Calculated properties

Formula & Symmetry & Case & Functional & Remark & Result \\
\hline
zinc-blende GaAs & F-43m & S on As's site, charge +1 & HSE06 & - & direction-independent on-site spring constant k of sulfur 7.1 eV/Å² \\
c-BP & - & S$_{\mathrm{P}}$, charge +1 & HSE06 & - & direction-independent on-site spring constant k of sulfur 19.2 eV/Å² \\
wurtzite ZnO & P63mc & S on O's site, neutral & PBEsol & - & on-site force constant of S along the softest direction 12.8 eV/Å²; middle eigenvalue of the on-site force-constant matrix of S 13.1 eV/Å²; on-site force constant of S along the stiffest direction 13.1 eV/Å² \\
c-Si & - & S$_{\mathrm{Si}}$, charge +1, 1 unpaired electron & HSE06 & from a small supercell, whose images affect the defect strongly & on-site force constant of S along the softest direction 4.9 eV/Å²; middle eigenvalue of the on-site force-constant matrix of S 4.9 eV/Å²; on-site force constant of S along the stiffest direction 7.2 eV/Å² \\